DFT results

compound	symmetry	case	theory	remark	formation energy [eV/atom]	experiment
ZrTiSnS<sub>6</sub>	R-3	R-3 chemical order, 0% hetero-pairs	r²SCAN+D3(BJ)	-	-1.28	-
CoCu	Amm2	-	r2SCAN	doubtful: it includes the strain energy of another functional's geometry	0.11	-
NaCdF<sub>3</sub>	R3c	-	PBEsol	-	-2.37	-
In<sub>5</sub>AsSb<sub>4</sub>	Cmmm	-	PET-OMAD-S (machine-learned potential)	-	0.09	-
Ba<sub>2</sub>ZnGa	Imm2	-	LDA	-	-0.27	-
Pt<sub>2</sub>ZnSi<sub>2</sub>	C2/m	-	PBEsol	-	-0.54	-
PbNbO<sub>3</sub>	Pm-3m	-	MACE-MPA-0 (machine-learned potential)	-	-2.07	-
Mg<sub>2</sub>Be<sub>3</sub>Se<sub>4</sub>Te	Imm2	-	MACE-MPA-0 (machine-learned potential)	-	-0.83	-
plumbous oxide	P6<sub>3</sub>mc	-	SevenNet-0 (machine-learned potential)	doubtful: it includes the strain energy of another functional's geometry	-0.97	PbO (phase not stated): formation enthalpy = -217 kJ/mol, or -1.12 eV/atom (298 K)
Li<sub>2</sub>HPS<sub>4</sub>	P1	-	LDA	doubtful: it includes the strain energy of another functional's geometry	-0.75	-
Nb<sub>2</sub>SnTe<sub>6</sub>	C2/m	-	LDA	doubtful: it includes the strain energy of another functional's geometry	-0.33	-
CaPt<sub>3</sub>Si<sub>2</sub>	P6/mmm	-	BLYP	-	-0.77	-